{"formula": "rock salt magnesium selenide", "xc": "PW91", "hole effective mass mh* harmonically averaged over directions [m0]": 0.353}
{"formula": "defect chalcopyrite cadmium gallium telluride", "xc": "rSCAN", "hole effective mass mh* harmonically averaged over directions [m0]": 0.233}
{"formula": "ordered AlP₀.₇₅As₀.₂₅", "sg": "Amm2", "xc": "PBEsol", "hole effective mass mh* harmonically averaged over directions [m0]": 0.320, "G_VRH [GPa]": 44.13, "Hill-averaged Young's modulus [GPa]": 112.5, "Poisson's ratio (Voigt–Reuss–Hill average)": 0.274, "estimated Vickers hardness (empirical correlation) [GPa]": 6.664}
{"formula": "soda niter (NaNO₃)", "case": "+1.5% biaxial strain in the (11-20) plane, other dimensions held", "xc": "LDA", "remark": "doubtful", "hole effective mass mh* harmonically averaged over directions [m0]": 6.824}
{"formula": "Ga4Al2P5Sb", "sg": "Cm", "case": "+0.8% biaxial strain in the (010) plane", "xc": "vdW-DF-C09", "hole effective mass mh* harmonically averaged over directions [m0]": 0.197}
{"formula": "InSc₅N₆", "sg": "R32", "xc": "PBE", "hole effective mass mh* harmonically averaged over directions [m0]": 0.562, "G_VRH [GPa]": 64.68, "Hill-averaged Young's modulus [GPa]": 170.4, "Poisson's ratio (Voigt–Reuss–Hill average)": 0.317, "polycrystalline P-wave velocity [km/s]": 7.550}
{"formula": "ordered W₀.₂₅Mo₀.₇₅Se₀.₅Te₁.₅", "sg": "P3m1", "xc": "r²SCAN+rVV10", "hole effective mass mh* harmonically averaged over directions [m0]": 0.680}
{"formula": "calcium zirconium trioxide (CaZrO₃)", "sg": "P4mm", "xc": "PBEsol", "hole effective mass mh* harmonically averaged over directions [m0]": 1.611}
{"formula": "CaCd₂P₂", "sg": "P3̄m1", "xc": "PBEsol", "hole effective mass mh* harmonically averaged over directions [m0]": 0.174}
{"formula": "Sc3InN4", "sg": "Cmmm", "xc": "PBE", "hole effective mass mh* harmonically averaged over directions [m0]": 0.440}
{"formula": "RbAgO", "sg": "I4/mmm", "xc": "GLLB-SC", "remark": "doubtful", "hole effective mass mh* harmonically averaged over directions [m0]": 3.445}
{"formula": "AuScO₂", "sg": "P6₃/mmc", "case": "+3% biaxial strain in the (0001) plane", "xc": "PBEsol", "hole effective mass mh* harmonically averaged over directions [m0]": 0.702, "E(ε) − E(0) [meV/atom]": 14.80, "average in-plane stress (tensile positive) [GPa]": 5.747}
{"formula": "BaSnTi₂O₆", "sg": "Amm2", "xc": "r2SCAN", "hole effective mass mh* harmonically averaged over directions [m0]": 2.156}
{"formula": "plumbous fluoride (PbF₂)", "sg": "Fm3̄m", "case": "-2.4% biaxial strain in the (001) plane", "xc": "WC+SOC", "hole effective mass mh* harmonically averaged over directions [m0]": 3.976}
{"formula": "lithium metaniobate (LiNbO₃)", "sg": "C2/m", "case": "+1% uniaxial strain along [010]", "xc": "r²SCAN+rVV10", "hole effective mass mh* harmonically averaged over directions [m0]": 1.462, "E(ε) − E(0) [meV/atom]": 0.596, "σ_uniaxial (tensile > 0) [GPa]": 1.641}
{"formula": "ordered Ga₀.₇₅In₀.₂₅N", "sg": "Amm2", "xc": "PBE", "hole effective mass mh* harmonically averaged over directions [m0]": 0.268}